DFT results

Calculations on hexagonal LiNaCO3 in P-6 with DFT-r2SCAN yield a DOS effective mass md* of the conduction band of 0.68 m_e, a 300 K effective density of conduction-band states NC of 1.4e+19 per cm³, an energy distance from the lowest conduction band to the next of 0.47 eV, a mh* of 12 m_e, a mdh* of 9.4 m_e and a Nv at 300 K of 7.2e+20 per cm³. Calculations on monoclinic Pr4B4O11F2 in C2/c with DFT-r2SCAN yield a DOS effective mass md* of the conduction band of 7.5 m_e, a 300 K effective density of conduction-band states NC of 5.1e+20 per cm³, an energy distance from the lowest conduction band to the next of 0.00 eV, a mh* of 5.3 m_e, a mdh* of 7.2 m_e and a Nv at 300 K of 4.8e+20 per cm³.